Calculated properties

GGA-PBEsol run on Cd2Ir2O7 in Fd-3m finished: shear modulus μ = 87 GPa, Young's modulus E = 227 GPa
r2SCAN meta-GGA run on Co₄YB in P6/mmm finished: shear modulus μ = 77 GPa, Young's modulus E = 200 GPa